{"compound": "zircon-type ZrSiO4", "system": "phosphorus substituting for silicon, charge -2, spin 1/2, about C1 symmetry, nucleus: Si with 4 O at 1.66 to 1.74 Å and 1 P at 2.45 Å, 2.45 Å from the atom with the most spin", "method": "DD-PBE0 on HSE06 geometries", "remark": "this charge is never the stable one", "net spin on the atom (in its Voronoi cell) [electrons]": 0.037}
{"compound": "HfO2", "space_group": "Pca21", "system": "Y on Hf's site next to interstitial H, charge -1, spin 1/2, about C1 symmetry, nucleus: Y with 7 O at 2.19 to 2.36 Å and 1 H at 2.39 Å, part of the defect, 2.39 Å from the atom with the most spin", "method": "DD-PBE0 on HSE06 geometries", "remark": "this charge is never the stable one; the electron may be partly the host's own", "net spin on the atom (in its Voronoi cell) [electrons]": -0.004}
{"compound": "hexagonal lanthana", "space_group": "P-3m1", "system": "defect pair of the oxygen vacancy and yttrium substituting for lanthanum, charge -1, spin 1/2, on the O site with 6 La at a mean 2.73 Å, about C1 symmetry, nucleus: La with 7 O at 2.35 to 2.83 Å, 3.84 Å from the atom with the most spin", "method": "DD-PBE0 on HSE06 geometries", "remark": "this charge is never the stable one; the defect's images may have set the spin's place", "net spin on the atom (in its Voronoi cell) [electrons]": 0.069}
{"compound": "zinc-blende GaP", "space_group": "F-43m", "system": "O on P's site next to interstitial H, charge +1, spin 1/2, about Cs symmetry, nucleus: P with 4 Ga at 2.33 to 2.36 Å, 2.33 Å from the atom with the most spin, mean of 2 alike", "method": "hybrid DFT (HSE06)", "remark": "this charge is never the stable one", "net spin on the atom (in its Voronoi cell) [electrons]": 0.050, "net s spin on the atom (in its PAW sphere) [electrons]": 0.003, "net p spin on the atom (in its PAW sphere) [electrons]": 0.019, "net d spin on the atom (in its PAW sphere) [electrons]": 0.004}
{"compound": "alpha-quartz SiO2", "space_group": "P3221", "system": "Cd on Si's site, charge -1, spin 1/2, about C1 symmetry, nucleus: Si with 4 O at 1.57 to 1.64 Å, 4.13 Å from the atom with the most spin", "method": "r²SCAN on HSE06 geometries", "net spin on the atom (in its Voronoi cell) [electrons]": 0.001}
{"compound": "monoclinic zirconium dioxide", "system": "selenium substituting for oxygen, charge +3, spin 1/2, on the O site with 3 Zr at a mean 2.09 Å, about C1 symmetry, nucleus: Se with 2 O at 1.90 to 2.04 Å and 4 Zr at 2.58 to 3.03 Å, part of the defect and with the most spin", "method": "PBEsol on HSE06 geometries", "remark": "this charge is never the stable one", "net spin on the atom (in its Voronoi cell) [electrons]": 0.428}
{"compound": "4H-SiC", "space_group": "P63mc", "system": "Ga on Si's site next to O on C's site, 4H polytype, charge 0, spin 1/2, on the hexagonal site of Si and the quasi-cubic site of C, about C1 symmetry, nucleus: Si with 4 C at 1.84 to 1.89 Å, 3.15 Å from the atom with the most spin", "method": "DD-PBE0 on HSE06 geometries", "net spin on the atom (in its Voronoi cell) [electrons]": 0.017}
{"compound": "magnesium oxide (MgO)", "system": "defect pair of scandium substituting for magnesium and fluorine substituting for oxygen, charge +1, spin 1/2, about C2v symmetry, nucleus: Sc with 5 O at 2.12 to 2.20 Å and 1 F at 2.26 Å, part of the defect and with the most spin", "method": "hybrid DFT (HSE06)", "net spin on the atom (in its Voronoi cell) [electrons]": 0.757, "net s spin on the atom (in its PAW sphere) [electrons]": 0.006, "net p spin on the atom (in its PAW sphere) [electrons]": 0.006, "net d spin on the atom (in its PAW sphere) [electrons]": 0.758}